- carbon dioxide (Pbcn), at a pressure of 4 GPa: r²SCAN+D4 calculated minimum direct energy gap 7.396 eV
- CCl₃F₃Ge (C2/m): B3PW91 calculated minimum direct energy gap 6.611 eV